Crystal & Case & Method & Remark & ¹⁷O Fermi contact term [MHz] & ¹⁷O anisotropic hfi parameter (A∥ − a)/2 [MHz] \\
\hline
rutile GeO$_2$ & substitutional Tc on the Ge site (TcGe), charge +2, spin 1/2, about D2h symmetry, nucleus: O with 1 Tc at 1.88 Å and 2 Ge at 1.96 Å, 1.88 Å from the atom with the most spin, mean of 2 alike & r2SCAN on HSE06 geometries & in a test radical the isotropic part was over 25% off the all-electron value & 1.56 & 1.71 \\